Simulation summary

crystal & space group & functional & shear modulus G [GPa] & tensile modulus [GPa] \\
\hline
Au3SbS3 & R3c & DFT-r2SCAN & 14 & 37 \\
monoclinic CaGe$_{5}$P$_{6}$Se$_{18}$ & Pc, monoclinic & r2SCAN+rVV10 & 15 & 37 \\
cubic Ru$_{2}$Y & Fd$\bar{3}$m, cubic & DFT-r2SCAN & 30 & 86 \\
TiNb4Al & P4/mmm & DFT (LDA) & 53 & 144 \\
hexagonal B$_{5}$BeTi$_{3}$ & P$\bar{6}$2m, hexagonal & DFT-r2SCAN & 243 & 542 \\
ScZrNi4B4C2 & P4/mmm & DFT-r2SCAN & 80 & 215 \\
orthorhombic In$_{2}$O$_{2}$Y$_{5}$ & Imma, orthorhombic & DFT-r2SCAN & 35 & 91 \\
rhombohedral MoO$_{6}$Sc$_{3}$ & R$\bar{3}$, rhombohedral & r2SCAN+U & 75 & 197 \\
tetragonal N$_{4}$RhSc$_{6}$ & I4/mmm, tetragonal & DFT-r2SCAN & 105 & 261 \\
Zn3SeS2 & Cc & DFT-r2SCAN & 34 & 88 \\
Li3MgHf12N16 & C2/m & DFT-r2SCAN & 186 & 447 \\
cubic FeRuSiTi & F$\bar{4}$3m, cubic & DFT-r2SCAN & 148 & 373 \\
tetragonal CdTe$_{2}$Zn & I$\bar{4}$2d, tetragonal & r2SCAN+rVV10 & 19 & 49 \\
triclinic Al$_{3}$Ga$_{3}$Os$_{5}$Ru$_{4}$Si$_{9}$ & P$\bar{1}$, triclinic & DFT-PBEsol & 117 & 295 \\
cubic B$_{6}$O$_{12}$SZn$_{4}$ & I$\bar{4}$3m, cubic & DFT-r2SCAN & 91 & 235 \\
Rh3Bi2S2 & R-3m & DFT-r2SCAN & 38 & 103 \\
orthorhombic AgGa$_{2}$S$_{2}$Sb & Cmc2$_{1}$, orthorhombic & DFT-r2SCAN & 24 & 63 \\
orthorhombic Bi$_{2}$Ga$_{2}$KNaSb$_{6}$ & Pmn2$_{1}$, orthorhombic & r2SCAN+rVV10 & 17 & 42 \\
orthorhombic CNb$_{3}$Si & Cmcm, orthorhombic & DFT-r2SCAN & 124 & 316 \\
cubic O$_{8}$Pt$_{3}$Zn$_{2}$ & P4$_{3}$32, cubic & DFT-r2SCAN & 45 & 123 \\
Ca2YFe3O9 & P21/c & r2SCAN+U & 87 & 225 \\
GaVO3 & P-1 & r2SCAN+U & 70 & 185 \\
CdSiSb2 & I-42d & r2SCAN+rVV10 & 26 & 67 \\
tetragonal CaSe$_{2}$Y & P4/mmm, tetragonal & DFT-r2SCAN & 43 & 107 \\